At the rev-vdW-DF2 level, Pd_6 cluster on monolayer MoTe2 (lowest form found, unreacted with the surface) (remark: the same calculation in r2SCAN+rVV10 missed its lab check; rests on an intact structure that is metastable against reacting with the surface) shows a fragmentation energy into adsorbed clusters of 4 and 2 atoms of 0.92 eV and a fragmentation energy into adsorbed clusters of 3 and 3 atoms of 0.70 eV.